Calculated properties

the aqueous cleavage of the Si-O bond of Si(OSiH3)F2-OSiH3 (a cluster model of SiO2) by OH⁻ with N(CH3)4⁺, 3 further explicit waters, etchant at 1 mol/L, its parts already together, associative path
functional: r2SCAN-D4/SMD//B3LYP-D4
remark: this method missed its lab check; the change with temperature is unreliable
log10(k<sub>Eyring</sub>/s⁻¹) per bond at 80 °C with 1 mol/L pre-associated etchant: 4.5

reaction TaCp(CO)* → Ta(Cp)* + CO* on N-terminated ε-TaN(10-11)
functional: rev-vdW-DF2
remark: an earlier saddle may be higher
r(Ta···O) of the scissile bond in the transition structure: 2.86 Å
rigid-slab imaginary frequency at the first-order saddle point, given as a positive number: 117 cm^-1
Q<sub>ads</sub>^TS (Bader, net): 0.09 e
ZPE difference between transition state and initial state: -0.06 eV

the gas-phase reaction [GaH]2 → 2 GaH
functional: a collision-limit estimate on ωB97M-V//PBE0-D3(BJ)
remark: not checked against measurements
upper bound on log10(k∞/s⁻¹) at 200 °C: 3.9
upper bound on log10(k∞/s⁻¹) at 300 °C: 6.0
upper bound on log10(k∞/s⁻¹) at 400 °C: 7.4

gaseous InMe(OiPr)⁺, singlet, cation of: isopropoxo(methyl)indium
functional: ωB97X-D3(BJ)
zero-point energy: 3.660 eV

bare (0001)-oriented ruthenium surface, surface Ru atom (bonded to 9 Ru, and to Al of the adsorbate; level with the adsorbate-free surface's top heavy atom) beside the adsorbed product of the step AlMe3 → AlMe2* + Me*, adsorbate coverage of 0.99 per nm²
functional: r2SCAN on r2SCAN+rVV10 geometries
remark: the product may have lower forms
ground-state QTAIM charge of Ru: -0.50 e
Bader atomic charge q(Ru) in the core-hole final state, hole charge counted: -0.71 e

4H-SiC, Br<sub>C</sub> center, 4H polytype, C(h) site, q = +3, no phonon-carrier scattering, defect concentration 1×10²⁰ cm⁻³, directionally averaged
functional: r2SCAN + T-matrix and Boltzmann transport
remark: this method missed its lab check on dopants that give free carriers; the defect's scattering is probably a little low
lattice thermal conductivity suppression (1 − κ<sub>L</sub>/κ<sub>L</sub>,0) at 300 K: 61 %
additional thermal resistivity at 300 K: 3.7 m K/kW

reaction MoF5* + BH2* → MoF4* + BH2F* on Mo(110) precovered with 23.2 B per nm², cell cross-section 1.12 nm^2
functional: harmonic transition-state theory on RPBE//rev-vdW-DF2
remark: a ligand has nearly left the adsorbed molecule; an adsorbed state may be short-lived; the barrier may be too low, as DFT didn't follow the whole path; only an estimate, as no saddle converged; further bonds break past the saddle
base-10 logarithm of the per-site forward rate constant in s⁻¹ at 200 °C and unit coverages: 2.4
base-10 logarithm of the per-site forward rate constant in s⁻¹ at 300 °C and unit coverages: 4.1
base-10 logarithm of the per-site forward rate constant in s⁻¹ at 400 °C and unit coverages: 5.3

free-standing Hf<sub>0.5</sub>Zr<sub>0.5</sub>O<sub>2</sub> slab (parent phase: tetragonal P42/nmc, orientation: (100), cation layers: 8), indexing cell: 3.6 × 3.6 × 5.2 Å, cation order: alternating Hf/Zr planes, biaxial strain: +3%, adsorbates: none
functional: r2SCAN+rVV10
remark: not checked against measurements
in-plane stress σ along the 5.34 Å cell vector (bulk reference at the same strain, + tensile, − compressive): 5.04 GPa
transverse in-plane stress in an equally strained bulk crystal (⊥ to the cell's 5.34 Å side, tension taken as positive): 4.50 GPa
magnitude of the in-plane shear stress along the 5.34 Å cell edge in the bulk crystal at the same strain: 0.03 GPa

isolated neutral Cl–Fe diatomic system, head-on impact, CM-frame energies, lowest electronic state obtained
functional: scalar-relativistic Hartree-Fock
remark: not checked against measurements
minimum internuclear distance at a collision energy of 1000 eV: 0.4759 Å
minimum internuclear distance at a collision energy of 3000 eV: 0.3186 Å

a-InGaZnO (In:Ga:Zn = 4:1:1), In atom (bonded to 5 O; to 6 O without the defect; 3.84 Å from the defect) at an O vacancy holding one H (charge -1; as H on metal; the missing O was bonded to 2 In and 2 Ga; nearest metals Ga at 1.8 Å, Ga at 2.2 Å, In at 2.3 Å, In at 2.3 Å and Ga at 3.4 Å)
functional: LAK on r2SCAN geometries
remark: such values missed their lab check, which had only other elements; a learned potential made the glass; the structure isn't a minimum in HSE06; it may ionize in a larger cell; metals trap two of the electrons, and in HSE06 such forms are almost never as stable as charge +1
¹¹⁵In quadrupolar coupling constant C_Q: -230 MHz

the gas-phase dissociative ionization e⁻ + RuCp(SiH3)(CO) → RuCp(SiH3) + CO⁺ + 2 e⁻
functional: B2GP-PLYP-D3(BJ)//ωB97X-D3(BJ)
remark: not checked against measurements
thermochemical reaction threshold ΔE(0 K): 17.24 eV

vanadium atom replacing one tungsten atom in a freestanding 2H-phase WSe<sub>2</sub> monolayer biaxially stretched by 4%
functional: r2SCAN+rVV10
remark: such values missed their lab check
(+/0) CTL above the VBM: -0.32 eV
(+/0) CTL below the CBM: 1.43 eV
absolute (+1/0) transition level (vacuum level = 0): -5.72 eV
(0/-) CTL above the VBM: 0.57 eV
(0/-) CTL below the CBM: 0.54 eV
absolute (0/-1) transition level (vacuum level = 0): -4.83 eV

fluorinated monoclinic HfO<sub>2</sub>(-111) surface at a F coverage of 18.3 nm⁻², ligand transfer F* + SiCl4 → Cl* + SiFCl3, which hands Cl to a top Hf atom (originally bonded to 5 F and 3 O; already with 1 Cl in place of as many F), 1.31 nm^2 surface supercell
functional: transition-state theory on RPBE//r2SCAN+rVV10
remark: r2SCAN+rVV10 missed its lab check on barriers; a higher saddle may lie on the way; the products lie above the transition state; the starting surface has a lower form; the surface is metastable, as it has a lower form
log10(rate/s⁻¹) per free site, from the gas at 1 Torr and 150 °C: -32.1
log10(rate/s⁻¹) per free site, from the gas at 1 Torr and 250 °C: -26.0
log10(rate/s⁻¹) per free site, from the gas at 1 Torr and 350 °C: -21.7

amorphous form of InGaZnO<sub>4</sub>, Zn atom (bonded to 5 O; 3.82 Å from the defect) at an O vacancy holding two H (charge 0; as two H on metals; the missing O was bonded to 1 Ga and 3 Zn; nearest metals Zn at 1.7 Å, Zn at 1.9 Å, Zn at 2.5 Å, Ga at 3.1 Å and In at 3.4 Å)
functional: r²SCAN
remark: not checked against measurements; a learned potential made the glass; with the core hole its sign may differ
initial-state ΔBE(Zn 1s) vs. the Zn mean in the defect-free film: -0.50 eV
initial-state chemical shift of the Zn 1s XPS binding energy from the same atom's defect-free value: -0.03 eV

planar-constrained hexagonal h-GaN with 8.33% of the cations replaced by Y, lattice-matched in plane to wurtzite (0001), biaxially strained by 0%, one SQS supercell (Ga<sub>44</sub>Y<sub>4</sub>N<sub>48</sub>)
functional: r2SCAN+rVV10
cell volume normalized per cation site: 23.12 Å^3
c/a lattice parameter ratio: 1.582
average in-plane normal stress, (σ<sub>1</sub> + σ<sub>2</sub>)/2, tension positive: -16.5 GPa

H at the coincidence interface of Mo(110) with Ta-terminated WC-type TaN(0001), one solute atom per 1.05 nm², matched at 15:14 surface cells, rotated by 0.4°, TaN strained by 1.4% and -0.7%
functional: r²SCAN
remark: this method missed its lab check; an idealized interface, with no sites tried inside the TaN; the host has moments that may be an artifact
change in ideal work of separation per segregant atom, Rice-Wang thermodynamic model, segregant on the Mo fracture surface (negative if embrittling): -0.57 eV
ΔW<sub>sep</sub> per unit area, solute staying with the Mo slab on separation: -0.09 J/m^2

product complex of the gas-phase reaction Si(CH3)3(OCH3) + Si(NH2)4 → Si(CH3)3(NHSi(NH2)3) + CH3OH, singlet; second reactant: a molecular model of an amino group; surface modeled: silicon nitride
functional: PW6B95-D3(BJ)//ωB97X-D3(BJ)
remark: not checked against measurements
298 K enthalpy referenced to the isolated reactants: 6.9 kJ/mol

monoclinic ZrO<sub>2</sub>(010) slab contacted on both sides by TiN(001), mean line of the regular Ti atoms inside the electrode in a stack
functional: PBEsol ΔSCF on r2SCAN geometries
remark: one small model of the interface; the stack has a lower, rebuilt form
Ti 2p3/2 core-level binding energy referenced to E<sub>F</sub> and calibrated against one experimental peak: 455.56 eV

wurtzite AlN co-doped with Mg (8.33% of cation sites) and Ta (4.17% of cation sites), zero pressure, one Al<sub>42</sub>Mg<sub>4</sub>Ta<sub>2</sub>N<sub>48</sub> SQS
functional: r2SCAN+rVV10
longitudinal acoustic velocity along c (open circuit): 9.91 km s⁻¹

InGaZnO4 (R3m) with Zr on 25% of the Ga sites (3.1×10²¹ cm⁻³), crystal with Ga and Zn in separate layers, periodic array of neutral dopants, at the undoped r2SCAN lattice, no spin-orbit coupling
functional: HSE06 on r2SCAN geometries
remark: not checked against measurements
band velocity renormalization v/v<sub>undoped</sub> at the Fermi surface (corrected for Brillouin-zone folding): 1.07
unfolded spectral weight at the Fermi wave vector k<sub>F</sub>: 90 %
projection of the band onto Zr atoms at the Fermi surface: 1.7 %
projection of the pristine host band onto the atom the dopant replaces, at the Fermi surface: 4.3 %

TiN(111) covered by a complete O layer continuing the N sublattice, with H on one third of the O atoms, reaction O-H* + MoCp2H2 → O-MoH(C5H5)2* + H2 (MoCp2H2 = bis(cyclopentadienyl)dihydridomolybdenum), A = 0.93 nm², P = 10 Pa
functional: transition-state theory on rev-vdW-DF2//r2SCAN+rVV10
remark: this method missed its lab check on sticking probabilities; from a constrained structure, not a true saddle; with estimated vibrations
log10(net TOF / s⁻¹) at 150 °C, without competing reactions: -5.9
log10(net TOF / s⁻¹) at 250 °C, without competing reactions: -4.9
log10(net TOF / s⁻¹) at 350 °C, without competing reactions: -4.2
log10(net TOF / s⁻¹) at 450 °C, without competing reactions: -3.7

AlN [P6<sub>3</sub>mc, hexagonal], ordered substitutional alloy with In occupying 1/8 of the Al sites, wurtzite-type, uncharged Al<sub>7</sub>InN<sub>8</sub> cell in space group P3m1, under pure shear stress along [-12-10] on (10-10), remaining stresses relaxed
functional: GGA-PBEsol
Cauchy shear stress at 21% shear strain: 15.6 GPa
Cauchy shear stress at 24.5% shear strain: 15.2 GPa

bond scission in CCHCHCHC* to give CHCHCHC* and a carbon adatom on the Ru/Si-terminated (110) facet of RuSi in its CsCl-type phase
functional: r2SCAN+rVV10//rev-vdW-DF2
remark: not checked against measurements
reaction energy relative to isolated adsorbed species, without coadsorbate interactions: 0.60 eV

bixbyite In<sub>2</sub>O<sub>3</sub> [Ia-3, cubic], Na interstitial migration, path: the lowest for long-range travel, charge +1
functional: HSE
remark: a rival form or path lies close; not checked against measurements
lowest principal value of the migration dipole tensor, P<sub>saddle</sub> − ⟨P<sub>ground</sub>⟩ with the ground state averaged over its orientations (positive when it dilates the lattice): -2.1 eV
middle eigenvalue of ΔP = P<sub>saddle</sub> − ⟨P<sub>ground</sub> state⟩, with ⟨ ⟩ the average over orientations (positive for lattice expansion): 8.0 eV
largest eigenvalue of ΔP<sub>ij</sub> = P<sub>ij</sub>(saddle) − ⟨P<sub>ij</sub>(ground state)⟩ averaged over orientations (positive for lattice expansion): 12.2 eV

a-SiCN:H with 39 at.% H (modeled as Si<sub>36</sub>N<sub>22</sub>C<sub>28</sub>H<sub>54</sub>), reaction Si-N + HBr → Si-Br + H-N of one molecule with one Si-N bond, at one 1.76 Å bond picked as typical, with the attacked Si bonded to 1 H, 1 N and 2 C, and the leaving N to 3 Si at angles of 106° and 117° to the bond, at the transition state
functional: r2SCAN+rVV10
remark: the glass is a bond-switching model; the highest of 2 saddles
Bader charge on the attacked Si atom: 2.83 e
leaving N Bader charge: -2.23 e
Bader charge on the Br atom of the molecule: -0.33 e
partial charge (Bader) on the transferred H: 0.26 e

C at the Mo/SiO<sub>2</sub> coincidence phase boundary, (110) plane of Mo against the O-terminated (0001) plane of α-quartz SiO<sub>2</sub>, substituting on the most compressed Mo site, one solute atom per 1.19 nm², matched at 17:6 surface cells, rotated by 4.7°, SiO<sub>2</sub> strained by -0.9% and -4.3%
functional: r²SCAN
remark: not checked against measurements; an idealized interface, with no sites tried inside the SiO2; the partner has distorted; the solute relaxes over 1 Å off that site
segregation energy with respect to the interstitial solute in bulk Mo (negative if bound): -1.36 eV

SiC* dissociation to C* and Si* on the Al/Sc termination of Al<sub>3</sub>Sc(111)
functional: harmonic transition-state theory on RPBE//rev-vdW-DF2
log10 of the rate constant of the forward reaction in s⁻¹ at 200 °C: 4.5
log10 of the rate constant of the forward reaction in s⁻¹ at 300 °C: 5.9
log10 of the rate constant of the forward reaction in s⁻¹ at 400 °C: 6.9

Al(CH3CH(CH2)CH3)(EtCp) adsorbed on Al/Co-terminated CoAl(110)
functional: RPBE//rev-vdW-DF2
remark: the same calculation in rev-vdW-DF2 missed its lab check; the program warned about an electronic state
formation energy E<sub>f</sub> with respect to solid aluminum and gaseous CH<sub>4</sub> and H<sub>2</sub>: 10.03 eV

aqueous cleavage of the In-O bond of In(OH)2(H2O)-OZn(OH)(H2O)2 (a cluster model of an oxide of In, Ga, Zn or Sn, such as IGZO or ITO) by water, pure-water hydrolysis, 3 explicit water molecules added
functional: ωB97M-V/SMD//B3LYP-D4
remark: this method missed its lab check; the metal has fewer neighbors than in many solids, so may react far more easily than its film; the metal may hold too few waters; ωB97M-V's barriers on metals are below measured ones; forms with a further bridge, which can be much lower, were left out
in vacuo electronic energy contribution to the free energy of activation at 25 °C: 102.3 kJ/mol
continuum solvation contribution to the Gibbs energy of activation at 25 °C: -57.2 kJ/mol
zero-point energy contribution to the Gibbs free energy of activation at 25 °C: -3.4 kJ/mol
thermal correction to ΔH‡ at 25 °C (ZPE not included): -0.5 kJ/mol
−TΔS contribution to ΔG‡ at 25 °C: 0.2 kJ/mol

the gas-phase ion-pair formation e⁻ + Ge(OH)(OtBu) → Ge(OH)⁺ + OtBu⁻ + e⁻
functional: PBE0-D3(BJ)//ωB97X-D3(BJ)
remark: not checked against measurements
thermochemical reaction threshold ΔE(0 K): 9.13 eV

bare RuAl(110), surface Ru atom (bonded to 6 Al and 4 Ru, and to C of the adsorbate; 0.1 Å above the adsorbate-free surface's top heavy atom; one of 2 alike) beside reacted Mo(CO)6 (split into C5MoO5 (on Al and Ru) and CO (on Al and Ru)), coverage 1.00 per nm²
functional: RPBE ΔSCF on r2SCAN+rVV10 geometries
remark: its lab check passed, but had no case like this; its calibration, in a metal, may not carry over; other products may be lower
Ru 3d5/2 core-level binding energy relative to E<sub>F</sub> (calibrated against one experimental peak): 278.74 eV

YNi<sub>12</sub>B<sub>6</sub> [R-3m, rhombohedral], r2SCAN-optimized geometry
functional: HSE
areal ballistic conductance for transport normal to the (0001) plane: 0.558 ×10¹⁵ S/m²
areal ballistic conductance for transport normal to the (10-10) plane: 0.506 ×10¹⁵ S/m²
areal ballistic conductance for transport normal to the (11-20) plane: 0.498 ×10¹⁵ S/m²
areal ballistic conductance for transport normal to the (10-11) plane: 0.521 ×10¹⁵ S/m²